| Formula | Case | Method | N(E) within ~0.2 eV of E_F [states/eV per atom] |
|---|---|---|---|
| IrZn₂Ge | (0001)-oriented film, ~8 Å thick, indexed on the ordered crystal's axes | DFT-PBEsol | 0.224 |